{"formula": "PbBeF6", "sg": "P-1", "xc": "r²SCAN", "remark": "the crystal is unstable", "ΔE for F2 release [eV per molecule]": 1.83}
{"formula": "rhombohedral GaF3", "case": "species: F2", "xc": "r²SCAN", "ΔE for F2 release [eV per molecule]": 7.74, "first-stage gravimetric F2 release capacity [%]": 45}
{"formula": "MnTi2F9", "sg": "P-3m1", "xc": "r²SCAN", "remark": "the crystal is unstable", "ΔE for F2 release [eV per molecule]": 7.84}
{"formula": "AlSnF7", "sg": "P3121", "xc": "r²SCAN", "remark": "the crystal is unstable", "ΔE for F2 release [eV per molecule]": 4.83}